Computed values

Formula; Space group; System; Method; Remark; Result; measured
KNiGa2(PO4)3·2H2O; C2/c; (20-1) surface, ending in O over O, O and O; r²SCAN+U; -; "filled surface states above valence top 0.50 eV; empty surface states below conduction bottom 0.75 eV; tensile surface stress averaged over directions 2.1 N/m"; -
CoRu3; P-6m2; (10-10) surface, ending in 2 Ru over CoRu; DFT (r2SCAN); -; work function 4.6 eV; -
SrY2S4; Pnma; -; DFT (r2SCAN); -; "energy above hull 0.0 meV/atom; cohesive energy 5.58 eV/atom; density 3.79 g/cm³"; density 3.82 g/cm³ (orthorhombic, X-ray density)
ZnIn2Se2S2; P1; Al on Zn's site; hybrid DFT (HSE06); -; "transition level above valence band (+1/0) 2.15 eV; transition level below conduction band (+1/0) 0.03 eV"; -
In2IrO6(110); P42/mnm; O termination above 2 O, from the bulk band edges; DFT (r2SCAN); -; ionization potential 6.7 eV; -
ordered In0.5Al0.5N(010); Pna21; N termination above InAl, from the bulk band edges; DFT (r2SCAN); -; ionization potential 5.9 eV; -
Mg2(SeO3)F2; Pnma; substitutional Al on the Mg site; r²SCAN with HSE06 band edges; -; emission width at 300 K (hole capture at charge 0) 0.89 eV; -
monoclinic hafnium oxide; -; complex formed by interstitial Li and substitutional S on the O site; PBE0; "S_O–Li_i(+5) may not be converged; a level of S_O–Li_i may be missing"; transition level above valence band (+5/+3) 1.70 eV; -
silver indium tungstate (AgInW2O8); P2/c; substitutional Mg on the In site, under the most favorable growth conditions for the defect; r²SCAN with HSE06 band edges; further charges may be stable; "formation energy with Fermi level at valence band top (charge 0) 1.33 eV; formation energy with Fermi level at valence band top (charge -1) 2.00 eV"; -
vanadium tetrafluoride (VF4); Pmna; -; r²SCAN+U+rVV10; -; "energy above hull 11 meV/atom; density 3.48 g/cm³"; VF4 (P21/m): density 3.15 g/cm³
strontium lanthanum gallate (SrLaGaO4); I4mm; substitutional Y on the Sr site, under the most favorable growth conditions for the defect; r²SCAN with HSE06 band edges; further charges may be stable; formation energy with Fermi level in mid gap -0.23 eV; -
SrAuZn3(101); I4mm; half a layer of Sr termination above Zn and Zn; DFT (r2SCAN); -; work function 2.9 eV; -